Crystal & Space group & System & Functional & Remark & Substitutional energy [eV] \\
\hline
3R-copper(I) aluminate & - & Ag$_\text{Cu}$ defect, 1 out of 16 & PBEsol & - & 0.57 \\
CuAl2-type iron digermanide & - & Rh$_\text{Ge}$ defect, 1 out of 16 & r²SCAN & - & -0.02 \\
B2 NiMn & - & Li$_\text{Mn}$ defect, 1 out of 16 & r²SCAN & - & 0.43 \\
Br1 Cl5 Cs2 Os1 & No. 107 & I$_\text{Br}$ defect, 1 out of 4 & PET-OMat-S (machine-learned potential) & - & 0.57 \\
MgSn3 & I4/mmm & Ga substituting for Sn (site 2 of 2), 1 in 24 & LDA & doubtful: it includes the strain energy of another functional's geometry & -0.10 \\
Y2Rh3Cu & R-3m & Ni substituting for Cu, 1 in 4 & MACE-MPA-0 (machine-learned potential) & - & -0.30 \\
Sr3PtPd8 & C2/m & Ag substituting for Pd (7-fold site), 1 in 24 & PET-OMat-S (machine-learned potential) & - & 0.23 \\
B2 Ta3 & No. 127 & Ti$_\text{Ta}$ defect (12-fold site), 1 out of 18 & r²SCAN & - & -0.07 \\